DFT results

formula  system  method  remark  vertical transition level relative to the valence band maximum of Al0.25Ga0.75N, q = 0 → -1 [eV]  E(q = -1, geometry of q = 0) − E(q = -1, relaxed geometry) [eV]  vertical transition level relative to the valence band maximum of Al0.25Ga0.75N, q = -1 → 0 [eV]  E(q = 0, geometry of q = -1) − E(q = 0, relaxed geometry) [eV]  ΔQ (0/-1) [amu^½ Å]
Al vacancy in the near-interface region of Si3N4 on polar-face Al0.25Ga0.75N  1.4 Å inside Al0.25Ga0.75N from its N-polar (000-1) interface with Si3N4 (interface 2), bonded to 4 N  DFT-HSE06  one site in one model; a metastable level; includes a wider rearrangement of the stack; a broken-symmetry spin state; this method missed its lab check; includes rebonding  2.96  1.09  1.20  0.67  2.8
an Al vacancy near the interface of Al2O3 on Al0.25Ga0.75N(0001)  3.4 Å into the Al0.25Ga0.75N from interface 1, the Ga face, (0001), of Al0.25Ga0.75N against Al2O3, at a site bonded to 4 N  DFT-HSE06  one site in one model; this method missed its lab check  2.09  0.70  0.77  0.62  2.3